DFT results

Within DFT-r2SCAN, rhombohedral Cr₂Se₃ is found to have an on-site magnetic moment m_Se of -0.14 μB.
Within DFT-r2SCAN, Ti₄CoRh₃ (No. 123) is found to have an on-site magnetic moment m_Co of 1.48 μB.
Rb2Co[B6O7(OH)6]2·4H2O (P-1) was studied in r2SCAN+U, where its on-site magnetic moment m_Co equals 2.65 μB.
Cr₂UVO₈ (No. 65) was studied in r2SCAN+U, where its on-site magnetic moment m_Cr equals 2.41 μB, its on-site magnetic moment m_U equals 0.20 μB and its on-site magnetic moment m_V equals 0.91 μB.
CsUNb₂O₈ (No. 164) was studied in r2SCAN+U, where its on-site magnetic moment m_U equals 0.90 μB.
Ca4GeBr5 (C2/m) was studied in r2SCAN+rVV10, where its on-site magnetic moment m_Ge equals 0.06 μB.
Within DFT-r2SCAN, Y₇Pd₃ (No. 186) is found to have an on-site magnetic moment m_Pd of 0.04 μB.
RbMnH4 (C2/m) was studied in DFT-r2SCAN, where its on-site magnetic moment m_Mn equals 2.48 μB.
Sr₂CaGe₂ (No. 127) was studied in DFT-r2SCAN, where its on-site magnetic moment m_Sr equals 0.04 μB and its on-site magnetic moment m_Ca equals 0.07 μB.
C₂₈H₂₀CuN₆O₈S₂ (No. 2) was studied in r2SCAN+rVV10, where its on-site magnetic moment m_Cu equals 0.65 μB.
Eu2OsH6 (Fm-3m) was studied in DFT-r2SCAN, where its on-site magnetic moment m_Eu equals 6.77 μB and its on-site magnetic moment m_Os equals -0.04 μB.
Rb₆NbP₄ (No. 186) was studied in r2SCAN+rVV10, where its on-site magnetic moment m_Nb equals -0.09 μB.
Within DFT-r2SCAN, NaYb(BH₄)₄ (No. 15) is found to have an on-site magnetic moment m_Yb of 0.90 μB.
Within DFT-r2SCAN, K₂Mn₂US₆ (No. 12) is found to have an on-site magnetic moment m_Mn of 4.03 μB and an on-site magnetic moment m_U of 1.42 μB.
Within DFT-r2SCAN, Cs₄Pa₃UO₁₂ (No. 229) is found to have an on-site magnetic moment m_U of 0.93 μB.
Within DFT-r2SCAN, CrNb₃Se₆ (No. 182) is found to have an on-site magnetic moment m_Cr of 3.10 μB.
CrRhIr₂ (No. 38) was studied in DFT-r2SCAN, where its on-site magnetic moment m_Rh equals -0.20 μB.
Within DFT-r2SCAN, Rh₂MnIn (No. 123) is found to have an on-site magnetic moment m_Rh of 0.34 μB, an on-site magnetic moment m_Mn of 4.07 μB and an on-site magnetic moment m_In of -0.03 μB.
Within DFT-r2SCAN, MnRh₄Ga₃ (No. 166) is found to have an on-site magnetic moment m_Mn of 3.94 μB.
Within r2SCAN+rVV10, CsHgRuBr₆ (No. 5) is found to have an on-site magnetic moment m_Ru of 0.75 μB.
AgRe₂O₈ (No. 2) was studied in r2SCAN+rVV10, where its on-site magnetic moment m_Ag equals 0.50 μB.
Within r2SCAN+rVV10, C₁₄H₁₂CuN₂O₈S₂ (No. 2) is found to have an on-site magnetic moment m_N of 0.04 μB and an on-site magnetic moment m_Cu of 0.71 μB.
Within DFT-r2SCAN, YMgNi₄ (No. 216) is found to have an on-site magnetic moment m_Y of -0.04 μB and an on-site magnetic moment m_Ni of 0.16 μB.
FrCrN₂ (No. 227) was studied in DFT-r2SCAN, where its on-site magnetic moment m_Cr equals 1.04 μB and its on-site magnetic moment m_N equals -0.17 μB.
La₄FeOS₆ (No. 186) was studied in DFT-r2SCAN, where its on-site magnetic moment m_Fe equals 3.40 μB.
Within r2SCAN+rVV10, Ba₂CoIr (No. 160) is found to have an on-site magnetic moment m_Co of 1.73 μB and an on-site magnetic moment m_Ir of 0.41 μB.
MnIrP (Pnma) was studied in DFT-r2SCAN, where its on-site magnetic moment m_Mn equals 3.66 μB, its on-site magnetic moment m_Ir equals -0.03 μB and its on-site magnetic moment m_P equals -0.08 μB.
Within DFT-r2SCAN, Pd₂PtAu (No. 123) is found to have an on-site magnetic moment m_Pd of 0.29 μB and an on-site magnetic moment m_Pt of 0.39 μB.
Na₂PaCl₆ (No. 136) was studied in r2SCAN+rVV10, where its on-site magnetic moment m_Pa equals 0.93 μB.
Within DFT-r2SCAN, Eu₅Mn₂O₁₂ (No. 12) is found to have an on-site magnetic moment m_Mn of 2.47 μB.
YSc2Mg2 (Cmcm) was studied in DFT-r2SCAN, where its on-site magnetic moment m_Y equals 0.15 μB.
SrLa2Ru (R3m) was studied in DFT-r2SCAN, where its on-site magnetic moment m_Ru equals 0.03 μB.